- cubic RbI(100)/pyroxene-type BiGaO3(001): r2SCAN+rVV10 interface separation energy 0.474 J/m^2, shortest interfacial contact distance 2.68 angstrom, dipole potential step across the interface -1.00 eV